{"compound": "Ge2SnTiO6", "space_group": "Fm-3m", "method": "MACE-MPA-0 (machine-learned potential)", "minimum optical phonon frequency ω_min at the Γ point (imaginary modes negative) [cm-1]": -254.2}
{"compound": "Ag2 Al1 Cu1", "space_group": "P4/mmm", "method": "DFT (PBEsol)", "minimum optical phonon frequency ω_min at the Γ point (imaginary modes negative) [cm-1]": 88.53}